DFT results

Calculations on ZnBr3 in C2 with TASK yield a hole effective mass mh* harmonically averaged over directions of 2.143 m0.

With r2SCAN, we obtain for MgNi2 in Pnma, No. 62 a cell length a of 5.143 Å, a b of 3.742 Å, a unit-cell parameter c of 7.688 Å, a density ρ of 6.361 g cm⁻³ and an average nearest-neighbor distance ⟨dNN⟩ of 2.478 Å.

Calculations on CsCrSb2S7 in C2, No. 5 with HISS yield a max. atomic spin moment ms of 3.005 μB.

Calculations on NiCuF6 in R-3 with PBEsol yield a magnetization M of 0.1 μB per atom.

Calculations on Co4PtCu in P-6, No. 174 with HSEsol yield a calculated band gap Eg of 0.0 eV.

Calculations on Ta2Se3 in P2_1/m, No. 11 (+1.5% [100] uniaxial strain) with HSE06 yield a D(E) averaged from about 0.2 eV below to about 0.2 eV above EF of 0.286 states/eV per atom.

With HSEsol, we obtain for Ag3TlGa2S6 in I-4, No. 82 (at the lattice parameters of Ag3TlGa2Se6) a calculated band gap Eg of 1.2 eV.

With MACE-MPA-0 (machine-learned potential), we obtain for MnFe8Ru3Pd4 in P4mm (remark: without LO-TO splitting) a highest optical phonon frequency at Γ of 221 cm⁻¹.

With EAM (force field), we obtain for CoPtPd2 in I-4m2 a min. optical phonon freq. at Γ (imag. as negative) of 122.6 cm⁻¹.

Calculations on W2TiSe6 in P-6m2, No. 187 with HSE06 (remark: doubtful: so small a gap may close between the k-points) yield a calculated band gap Eg of 0.1 eV.

With r2SCAN, we obtain for NiV2Ge2 in C2/m, No. 12 a density ρ of 7.475 g cm⁻³, an average nearest-neighbor distance ⟨dNN⟩ of 2.393 Å, a cell length a of 9.009 Å, a b of 3.881 Å, a unit-cell parameter c of 8.523 Å and an angle between the a and c axes of the conventional cell of 114.2 °.

Calculations on Sc3PtCu2Al3 in P-62m, No. 189 with TPSS yield a D(E) averaged from about 0.2 eV below to about 0.2 eV above EF of 0.585 states/eV per atom.